Compound	Case	Method	Remark	Result
amorphous phase of In-Ga-Zn-O with 3:2:1 cation stoichiometry	In atom (with a share of the trapped electrons; neighbours O at 2.13, 2.14, 2.37 and 2.54 Å; nearest metal In at 2.88 Å; 3.0 Å from the defect) at interstitial H (charge -1; as a hydroxyl; nearest metals Zn at 2.4 Å, Zn at 2.6 Å, Ga at 2.7 Å, In at 2.7 Å and In at 3.0 Å)	r2SCAN	such values missed their lab check, which had only other elements; a learned potential made the glass; metals trap two of the electrons, and in HSE06 such forms are almost never as stable as charge +1; includes a lasting rearrangement of the glass	¹¹⁵In quadrupolar coupling constant C_Q 455 MHz; ηQ 0.60
amorphous In-Ga mixed oxide with a molar In-to-Ga ratio of 1:1	In atom (bonded to 5 O; 3.89 Å from the defect) at an O vacancy holding one H (charge +1; as H on metal; the missing O was bonded to 3 Ga; nearest metals Ga at 1.7 Å, Ga at 2.0 Å, Ga at 2.3 Å, Ga at 3.3 Å and In at 3.5 Å)	LAK on r2SCAN geometries	such values missed their lab check, which had only other elements; a learned potential made the glass	¹¹⁵In quadrupolar coupling constant C_Q -275 MHz
amorphous In-Ga-Zn oxide (In:Ga:Zn = 3:1:1)	In atom (bonded to 5 O; 3.57 Å from the defect) at an O vacancy holding two H (charge 0; as two H on metals; the missing O was bonded to 1 In and 2 Ga; nearest metals Ga at 2.0 Å, Ga at 2.2 Å, In at 2.7 Å, In at 3.4 Å and In at 3.6 Å)	HSE06 on r2SCAN geometries	such values missed their lab check, which had only other elements; a learned potential made the glass	¹¹⁵In quadrupolar coupling constant C_Q 93 MHz
In2O3 with an amorphous structure	In atom (bonded to 6 O at 2.15 to 2.38 Å) (the higher in coupling of 2 such), quenched structure 5, no defects	r2SCAN with semicore states	such values missed their lab check, which had only other elements; a learned potential made the glass	¹¹⁵In quadrupolar coupling constant C_Q 173 MHz
amorphous In-Zn oxide (In:Zn = 2:1)	In atom (bonded to 5 O; 3.01 Å from the defect) at an O vacancy (charge 0; the missing O was bonded to 3 In; nearest metals In at 1.7 Å, In at 2.3 Å, In at 2.5 Å, In at 3.0 Å and In at 3.2 Å)	LAK on r2SCAN geometries	such values missed their lab check, which had only other elements; a learned potential made the glass; the structure isn't a minimum in HSE06	¹¹⁵In quadrupolar coupling constant C_Q 116 MHz
amorphous In-Zn mixed oxide with a molar In-to-Zn ratio of 5:1	In atom (bonded to 6 O; 3.67 Å from the defect) at interstitial H (charge +1; as a hydroxyl; nearest metals Zn at 2.4 Å, In at 2.6 Å, Zn at 2.7 Å, In at 2.7 Å and In at 2.8 Å)	LAK on r2SCAN geometries	such values missed their lab check, which had only other elements; a learned potential made the glass; the sign means little, as η is near 1	¹¹⁵In quadrupolar coupling constant C_Q 119 MHz
amorphous In-Ga oxide (In:Ga = 2:1)	In atom (bonded to 6 O; 3.94 Å from the defect) at an O vacancy holding two H (charge +2; as one H on metal and a hydroxyl; the missing O was bonded to 2 In and 2 Ga; nearest metals Ga at 1.9 Å, In at 2.2 Å, In at 2.3 Å, Ga at 3.3 Å and Ga at 3.5 Å)	r2SCAN	such values missed their lab check, which had only other elements; a learned potential made the glass	¹¹⁵In quadrupolar coupling constant C_Q 302 MHz; ηQ 0.37
InGaZnO4 with an amorphous structure	In atom (bonded to 5 O; to 6 O without the defect; 2.81 Å from the defect) at an O vacancy with one H 2.6 Å away (charge -1; as H on metal; the missing O was bonded to 1 In, 1 Ga and 1 Zn; the metals nearest to the vacant site are In at 1.5 Å, Ga at 1.6 Å, Ga at 2.6 Å, Ga at 3.5 Å and Ga at 3.6 Å)	r2SCAN	such values missed their lab check, which had only other elements; a learned potential made the glass; the structure isn't a minimum in HSE06; metals trap two of the electrons, and in HSE06 such forms are almost never as stable as charge +1	¹¹⁵In quadrupolar coupling constant C_Q 311 MHz; ηQ 0.22
amorphous phase of In-Ga-Zn-O with 2:3:1 cation stoichiometry	In atom (bonded to 6 O; 3.94 Å from the defect) at an O vacancy with one H 4.2 Å away (charge -1; as H on metal; the missing O was bonded to 2 In and 2 Ga; the metals nearest to the vacant site are In at 1.6 Å, Zn at 1.8 Å, Ga at 1.9 Å, Ga at 3.1 Å and Ga at 3.6 Å)	HSE06 on r2SCAN geometries	such values missed their lab check, which had only other elements; a learned potential made the glass; it may ionize in a larger cell; metals trap two of the electrons, and in HSE06 such forms are almost never as stable as charge +1	¹¹⁵In quadrupolar coupling constant C_Q 226 MHz
amorphous In-Zn mixed oxide with a molar In-to-Zn ratio of 1:5	In atom (bonded to 6 O; 3.59 Å from the defect) at an O vacancy (charge 0; the missing O was bonded to 4 Zn; nearest metals Zn at 1.7 Å, Zn at 1.7 Å, Zn at 1.8 Å, Zn at 2.4 Å and Zn at 3.2 Å)	LAK on r2SCAN geometries	such values missed their lab check, which had only other elements; a learned potential made the glass; the sign means little, as η is near 1	¹¹⁵In quadrupolar coupling constant C_Q 192 MHz
amorphous phase of In-Ga-Zn-O with 1:1:2 cation stoichiometry	In atom (bonded to 6 O; 3.74 Å from the defect) at an O vacancy holding two H (charge +2; as one H on metal and a hydroxyl; the missing O was bonded to 1 In, 1 Ga and 2 Zn; nearest metals Zn at 2.0 Å, Zn at 2.0 Å, In at 2.2 Å, Ga at 2.4 Å and Zn at 3.4 Å)	LAK on r2SCAN geometries	such values missed their lab check, which had only other elements; a learned potential made the glass	¹¹⁵In quadrupolar coupling constant C_Q 165 MHz
amorphous In-Ga oxide (In:Ga = 3:1)	In atom (bonded to 6 O at 2.10 to 2.42 Å), defect-free, quenched sample 7	LAK on r2SCAN geometries	such values missed their lab check, which had only other elements; a learned potential made the glass; the sign means little, as η is near 1	¹¹⁵In quadrupolar coupling constant C_Q -222 MHz
amorphous In-Ga-Zn oxide (In:Ga:Zn = 4:1:1)	In atom (bonded to 5 O; to 6 O without the defect; 2.50 Å from the defect) at an O vacancy (charge +2; the missing O was bonded to 2 In, 1 Ga and 1 Zn; nearest metals Zn at 2.2 Å, Ga at 2.3 Å, In at 2.5 Å, In at 2.5 Å and Ga at 3.2 Å)	HSE06 on r2SCAN geometries	such values missed their lab check, which had only other elements; a learned potential made the glass; includes a lasting rearrangement of the glass	¹¹⁵In quadrupolar coupling constant C_Q 185 MHz
amorphous phase of In-Ga-Zn-O with 2:1:1 cation stoichiometry	In atom (bonded to 5 O; 3.45 Å from the defect) at an O vacancy with one H 2.9 Å away (charge -1; as H on metal; the missing O was bonded to 2 In, 1 Ga and 1 Zn; the metals nearest to the vacant site are Ga at 1.6 Å, In at 1.9 Å, Zn at 2.3 Å, In at 2.3 Å and Zn at 3.0 Å)	LAK on r2SCAN geometries	such values missed their lab check, which had only other elements; a learned potential made the glass; it may ionize in a larger cell; metals trap two of the electrons, and in HSE06 such forms are almost never as stable as charge +1	¹¹⁵In quadrupolar coupling constant C_Q 247 MHz
amorphous phase of In-Ga-Zn-O with 3:1:2 cation stoichiometry	In atom (bonded to 6 O; 2.49 Å from the defect) at interstitial H (charge +1; as a hydroxyl; nearest metals In at 2.5 Å, Ga at 2.5 Å, In at 2.6 Å, In at 2.7 Å and Zn at 2.8 Å)	HSE06 on r2SCAN geometries	such values missed their lab check, which had only other elements; a learned potential made the glass	¹¹⁵In quadrupolar coupling constant C_Q -199 MHz
amorphous In-Ga mixed oxide with a molar In-to-Ga ratio of 1:2	In atom (bonded to 6 O; 3.43 Å from the defect) at interstitial H (charge -1; as a hydroxyl; nearest metals Ga at 2.5 Å, In at 2.7 Å, Ga at 2.8 Å, Ga at 3.0 Å and In at 3.1 Å)	r2SCAN	such values missed their lab check, which had only other elements; a learned potential made the glass; metals trap two of the electrons, and in HSE06 such forms are almost never as stable as charge +1	¹¹⁵In quadrupolar coupling constant C_Q 289 MHz; ηQ 0.57
amorphous In-Ga-Zn oxide (In:Ga:Zn = 5:1:3)	In atom (bonded to 5 O at 2.05 to 2.41 Å), defect-free, quenched sample 6	LAK on r2SCAN geometries	such values missed their lab check, which had only other elements; a learned potential made the glass	¹¹⁵In quadrupolar coupling constant C_Q -245 MHz